scheelite-type BaMoO4 (space group I41/a) by r2SCAN (on a learned potential's structures, which DFT didn't relax again where its forces were small, with any size correction from that potential's own relaxations) → diffusion barrier of interstitial copper along the most favourable path 0.519 eV
Mg4TiN4 (space group P-1) by r2SCAN (on a learned potential's structures, which DFT didn't relax again where its forces were small, with any size correction from that potential's own relaxations) → diffusion barrier of interstitial copper along the most favourable path 1.107 eV
Sr3V5O12 (space group Ia-3d) by r2SCAN+U (on a learned potential's structures, which DFT didn't relax again where its forces were small, with any size correction from that potential's own relaxations) → diffusion barrier of interstitial copper along the most favourable path 0.69 eV
LaSm3Fe4O12 (space group Pm) by r2SCAN+U (on a learned potential's structures, which DFT didn't relax again where its forces were small, with any size correction from that potential's own relaxations) → diffusion barrier of interstitial copper along the most favourable path 0.403 eV
GaSiO3 (space group P-31m) by r2SCAN (on a learned potential's structures, which DFT didn't relax again where its forces were small, with any size correction from that potential's own relaxations) → diffusion barrier of interstitial copper along the most favourable path 0.414 eV